Calculated properties

[DFT (r2SCAN)] LiLa2CuO2Se2 (P-4m2): V/N = 18.4 A^3/atom
[r2SCAN-L] Au2GeSSe2 (Cmc21): V/N = 27.2 A^3/atom